Computed values

We ran DFT-r2SCAN on HgCdSi₂As₄(101) (I4̄, No. 82) (remark: may be polar) and found that its surface energy is 0.68 J/m².
When manganese niobate (P4₂/mnm, No. 136) (gap: HSE06, wavelength: 193, thickness: 500) is calculated with r2SCAN+U, the computed Kane energy of the transition across the least direct gap is 0.01 eV.